Computed values

When Be12 Nb17 V1 [P4/m, no. 83] is calculated with r²SCAN, the density of states N(E) averaged over approximately EF ± 0.4 eV is 0.913 states/eV per atom.
When neutral H at an interstitial site (H_i) in Ba1 Bi1 Pt1 [P-6m2, no. 187] (supercell of 24 atoms) is calculated with MS1, the density of states N(E) averaged over approximately EF ± 0.4 eV is 0.607 states/eV per atom.
When Cu2 Ti1 [P6/mmm, no. 191] is calculated with r2SCAN+rVV10, the density of states N(E) averaged over approximately EF ± 0.4 eV is 0.647 states/eV per atom.
We ran HISS on a neutral Si vacancy (V_Si) (site 5 of 6) in Ni4 Pd3 Pt1 Si8 [Pm, no. 6] (supercell of 32 atoms) and found that its density of states N(E) averaged over approximately EF ± 0.4 eV is 0.180 states/eV per atom.
When Al5 Co1 Y1 [P4/mmm, no. 123] is calculated with OFR2, the density of states N(E) averaged over approximately EF ± 0.4 eV is 0.305 states/eV per atom.
We ran r2SCAN+SOC on HfNb6MoN8 [Pmm2] and found that its density of states N(E) averaged over approximately EF ± 0.4 eV is 0.239 states/eV per atom.
When K at the Sr position (K_Sr) (12-fold site) in In11 Sr3 [C2/m, no. 12] (1/6 substitution) is calculated with HSE06, the density of states N(E) averaged over approximately EF ± 0.4 eV is 0.342 states/eV per atom.
We ran r2SCAN+rVV10+SOC on Pt at the Cu position (Pt_Cu) in Cu1 Sc4 Zr1 [P4/mmm, no. 123] (1/4 substitution) and found that its density of states N(E) averaged over approximately EF ± 0.4 eV is 1.205 states/eV per atom.
When C3 Si1 Ti8 [R-3m, no. 166] is calculated with HSE06, the density of states N(E) averaged over approximately EF ± 0.4 eV is 0.428 states/eV per atom.
We ran LDA on In at the Cu position (In_Cu) (site 2 of 2) in enargite-type Cu3SbS4 (1/12 substitution) (remark: doubtful: the average over energy may be far from the value at the Fermi level itself, and can even change the other way) and found that its density of states N(E) averaged over approximately EF ± 0.4 eV is 0.312 states/eV per atom.
We ran N12 on neutral antisite As on the Ni sublattice (As_Ni) (10-fold site) in As1 Ni5 Ti1 [P4/mmm, no. 123] (supercell of 28 atoms) and found that its density of states N(E) averaged over approximately EF ± 0.4 eV is 0.625 states/eV per atom.
When Nb at the Ta position (Nb_Ta) in Ir3 La2 Si4 Ta1 [P-4m2, no. 115] (1/4 substitution) is calculated with r2SCAN+SOC, the density of states N(E) averaged over approximately EF ± 0.4 eV is 0.540 states/eV per atom.
We ran r²SCAN on Pt at the Pd position (Pt_Pd) (12-fold site) in Al2 Pd5 [C2/c, no. 15] (1/20 substitution) and found that its density of states N(E) averaged over approximately EF ± 0.4 eV is 0.344 states/eV per atom.
When K substituting for Sr in Sr2Pt4GaAl3 [C222] (1 in 6) is calculated with vdW-DF-C09, the density of states N(E) averaged over approximately EF ± 0.4 eV is 0.448 states/eV per atom.
When Cd1 S1 Te2 Zn2 [C222, no. 21] is calculated with PBEsol, the density of states N(E) averaged over approximately EF ± 0.4 eV is 0.045 states/eV per atom.
When a neutral Ti vacancy (V_Ti) (next to 3 O) in C1 O4 Ti8 [P-4m2, no. 115] (supercell of 26 atoms) is calculated with r²SCAN, the density of states N(E) averaged over approximately EF ± 0.4 eV is 0.606 states/eV per atom.
We ran r²SCAN on the neutral Cu self-interstitial (Cu_i) in Cu12 Sr1 [C2/m, no. 12] (supercell of 26 atoms) and found that its density of states N(E) averaged over approximately EF ± 0.4 eV is 0.310 states/eV per atom.
We ran LDA on C54 TiSi2 [Fddd] and found that its density of states N(E) averaged over approximately EF ± 0.4 eV is 0.379 states/eV per atom.
When a neutral Al vacancy (V_Al) (site 2 of 3) in Al3 Co1 Ni3 Pt1 [Pm, no. 6] (supercell of 24 atoms) is calculated with AM05, the density of states N(E) averaged over approximately EF ± 0.4 eV is 0.742 states/eV per atom.
When Rh2Cd5 [Pbam] is calculated with r2SCAN+SOC, the density of states N(E) averaged over approximately EF ± 0.4 eV is 0.373 states/eV per atom.
When Zn at the Au position (Zn_Au) in Au1 Ba2 Ge3 Pd4 [P-4m2, no. 115] (1/4 substitution) is calculated with HSE06, the density of states N(E) averaged over approximately EF ± 0.4 eV is 0.418 states/eV per atom.
We ran HISS on neutral antisite P on the Ca sublattice (P_Ca) in Ca1 P3 Rh4 [P4/mmm, no. 123] (supercell of 32 atoms) and found that its density of states N(E) averaged over approximately EF ± 0.4 eV is 0.260 states/eV per atom.
When Li at the Cu position (Li_Cu) in Cu3Au-type PdCu3 (doped with 16.7% lithium) is calculated with rev-vdW-DF2, the density of states N(E) averaged over approximately EF ± 0.4 eV is 0.311 states/eV per atom.
We ran r²SCAN on neutral antisite Pt on the Zn sublattice (Pt_Zn) (site 2 of 3) in In1 La2 Pt3 Zn4 [P-4m2, no. 115] (supercell of 30 atoms) and found that its density of states N(E) averaged over approximately EF ± 0.4 eV is 0.497 states/eV per atom.